Computed values

compound	symmetry	system	functional	remark	result
6R-tantalum disulfide	-	Br on the S site (BrS) (site 4 of 4), on 1 of 16 sublattice sites	rVV10	-	substitutional energy -0.12 eV
CdZnS2	P3m1	Sb substituting for Cd, 11.1% Sb	HSEsol	-	calculated ε(lowest unoccupied) − ε(highest occupied) 0.000 eV; maximum local spin moment 0.021 Bohr magnetons
(010) orthorhombic As1 Ga2 In1 P2 surface	Imm2	slab thickness = 4.0 Å	DFT-PBEsol	-	CBM depth below vacuum 3.77 eV
(111) silicon surface	-	15.7 Å film with H-terminated surfaces	DFT-HSE06	-	ionisation energy 5.09 eV
(10-10) trigonal Ga1 N3 Sc2 surface	P-3m1	slab thickness = 8.2 Å	PW91	doubtful: it includes the strain energy of another functional's geometry	γ_surf 2.72 J/m²
(010) orthorhombic ordered Mg0.5Zn0.5O surface	Pmc2_1	slab thickness = 11.4 Å	DFT-PBE	-	average nearest-neighbour interatomic distance 1.940 Å; slab thickness between the outermost nuclei 9.354 Å; shortest nearest-neighbor distance 1.856 Å
monoclinic ordered Ge0.75Si0.25O2	C2/m	-	DFT-PBEsol	-	mean atomic volume 9.0 Å³/atom
Au1 Ga1	-	(001) surface slab, about 13 Å thick, with aluminum in place of the outermost gallium	RPBE	-	mean density of states in a window of roughly ±0.2 eV centred on E_F 0.338 states/eV per atom
(11-20) trigonal Ge1 Si2 surface	P3m1	3.9 Å film with H-terminated surfaces	DFT-PBEsol	-	ionisation energy 5.00 eV
(100) tetragonal Hg2 In1 surface	I4/mmm	slab thickness = 9.2 Å	optB88-vdW	-	work function φ 4.36 eV
(001) tetragonal N1 Zr2 surface	P4_2/mnm	slab thickness = 4.9 Å	DFT-PBEsol	-	average nearest-neighbour interatomic distance 2.120 Å; slab thickness between the outermost nuclei 3.140 Å; shortest nearest-neighbor distance 2.068 Å
(11-20) rhombohedral cesium hexafluoroantimonate surface	R-3	slab thickness = 3.8 Å	DFT (LDA)	-	γ_surf 0.16 J/m²